Computed values

- AuPS<sub>2</sub>, neutral sulfur-on-phosphorus antisite defect (SP) in a sheet, 32-atom supercell: MS0 net spin moment of the cell 1 μB, largest spin moment on one atom 0.119 μB
- Y2I2Cl (C2/m), Hf substituting for Y (next to 1 Cl), 1 in 12: rVV10 net spin moment of the cell 1 μB, largest spin moment on one atom 0.296 μB
- Cd<sub>7</sub>Se<sub>3</sub>Te<sub>4</sub> (R3m), arsenic dopant on a tellurium site (AsTe) (site 1 of 4), 1 of 12 replaced: r²SCAN+D4 (remark: doubtful) net spin moment of the cell 0.303 μB, largest spin moment on one atom 0.070 μB
- MgBa<sub>2</sub>P<sub>2</sub> (Cmc2<sub>1</sub>), neutral barium vacancy (VBa) (9-fold site), 30-atom supercell: r²SCAN+D3(BJ)-ATM (remark: doubtful: the moment doesn't fit the electron count, so bands are partly filled on this k-mesh) net spin moment of the cell 1.833 μB, largest spin moment on one atom 0.364 μB
- AuKRbSb (Ama2), neutral potassium vacancy (VK), 32-atom supercell: r2SCAN meta-GGA net spin moment of the cell 0.995 μB, largest spin moment on one atom 0.082 μB
- FeCl<sub>3</sub> (P1), selenium dopant on a chlorine site (SeCl) (site 3 of 6), 1 of 24 replaced: r2SCAN meta-GGA net spin moment of the cell 1 μB, largest spin moment on one atom 3.794 μB
- GdP<sub>5</sub> (P2<sub>1</sub>/m), lanthanum dopant on a gadolinium site (LaGd), 1 of 6 replaced: SOGGA (remark: doubtful) net spin moment of the cell 34.71 μB, largest spin moment on one atom 6.795 μB
- MgC<sub>2</sub> (P4<sub>2</sub>/mnm), niobium dopant on a magnesium site (NbMg), 1 of 16 replaced: DFT-LDA net spin moment of the cell 0.997 μB, largest spin moment on one atom 0.611 μB
- thortveitite (Sc<sub>2</sub>Si<sub>2</sub>O<sub>7</sub>) (C2/m), hydrogen dopant on an oxygen site (HO) (site 3 of 3), 1 of 21 replaced: r2SCAN meta-GGA net spin moment of the cell 1 μB, largest spin moment on one atom 0.280 μB
- NaLuRuH6 (F-43m), neutral Lu vacancy, 36-atom cell: r2SCAN meta-GGA net spin moment of the cell 2.999 μB, largest spin moment on one atom 0.616 μB
- GaV<sub>3</sub>O<sub>8</sub> (Cm), titanium dopant on a vanadium site (Ti<sub>V</sub>) (site 1 of 3), with 11.1% titanium: HSE06 hybrid DFT net spin moment of the cell 5 μB, largest spin moment on one atom 1.043 μB
- TiAl<sub>4</sub>GeO<sub>10</sub> (Amm2), silicon dopant on an aluminum site (SiAl) (site 2 of 2), with 8.33% silicon: r2SCAN meta-GGA net spin moment of the cell 1 μB, largest spin moment on one atom 0.431 μB